DFT-PBEsol run on paramontroseite VO2 finished: mean density of states in a window of roughly ±0.4 eV centred on E_F = 0.512 states/eV per atom, near-E_F spin polarization = 85.88 %, highest spin magnetic moment among all atomic sites = 0.772 μ_B